Computed values

## amorphous Al68Ba32 oxide
r2SCAN+rVV10 results
remark: a learned potential made the glass
harmonic heat capacity (500 K): 0.600 J/(g K)
harmonic heat capacity (600 K): 0.626 J/(g K)

## glassy Hf<sub>0.58</sub>Sr<sub>0.31</sub>Ta<sub>0.11</sub>O<sub>x</sub>
r2SCAN+rVV10 results
remark: a learned potential made the glass
mean Born charge (Hf): 4.74 e
mean Born charge (O): -2.37 e
mean Born charge (Sr): 2.60 e
mean Born charge (Ta): 5.40 e

## glassy Si<sub>0.69</sub>Zn<sub>0.31</sub>O<sub>x</sub>
r2SCAN+rVV10 results
remark: a learned potential made the glass
electronic dielectric constant: 2.46
static dielectric constant: 5.73

## amorphous HfO2, Hf vacancy, mean over sites
hybrid DFT (HSE06) results
remark: this method failed its lab check; a learned potential made the glass
effective correlation energy U (charge -3): -0.76 eV